{"formula": "Ni₃PtPd₂Co₃Fe₃", "sg": "Pm", "xc": "EAM (force field)", "shear modulus (Hill average) [GPa]": 51.13, "Young's modulus (Hill average) [GPa]": 138.5, "highest zone-centre vibration of the computed cell [cm⁻¹]": 291.8, "Poisson's ratio (Hill average)": 0.354, "longitudinal speed of sound in a polycrystal [km/s]": 4.619, "transverse speed of sound in a polycrystal [km/s]": 2.194}
{"formula": "rocksalt titanium nitride", "xc": "RPBE", "remark": "doubtful: it includes the strain energy of another functional's geometry", "formation energy [eV per atom]": -1.50, "experimental value": "formation enthalpy = -336 kJ/mol (NaCl type, 298 K)"}
{"formula": "AlSc₃N₄", "sg": "R3̄m", "xc": "GGA-PBEsol", "computed band gap [eV]": 0.15}
{"formula": "HfTi₃CN₃", "sg": "P4/mmm", "xc": "GGA-PBE", "density of states within about 0.4 eV of the Fermi level [states/eV per atom]": 0.395}
{"formula": "AlNaSi", "sg": "P4/nmm", "case": "(100)-oriented surface, 8.2-Å-thick slab", "xc": "PBE+D3(BJ)", "remark": "doubtful: it includes the strain energy of another functional's geometry", "surface energy [J/m²]": 0.89}
{"formula": "Al₃GaAs₄", "sg": "R3m", "case": "(112̄0)-oriented surface, 10.0-Å-thick slab", "xc": "PBE+D3", "remark": "doubtful: it includes the strain energy of another functional's geometry", "surface energy [J/m²]": 0.92}
{"formula": "LiGaTe₂ (lithium gallium telluride)", "sg": "R3m", "case": "(112̄0)-oriented surface, 6.6-Å-thick slab", "xc": "GGA-PBE", "electron affinity [eV]": 4.30}
{"formula": "W₂S₃Se", "sg": "P3m1", "case": "neutral W vacancy defect (Vac_W) (next to 3 S and 3 Se), 24-atom supercell", "xc": "PBE+D3(BJ)", "remark": "doubtful: the moment doesn't fit the electron count, so bands are partly filled on this k-mesh", "net spin moment of the cell [μB]": 1.127, "largest spin moment on one atom [μB]": 0.155}